tetragonal La4Cu2O in I4/mmm by r2SCAN+rVV10 → net spin moment 0.0 μB/atom
BaY2Hf4Se12 in C2/m by r²SCAN → formation energy per atom -1.8 eV atom⁻¹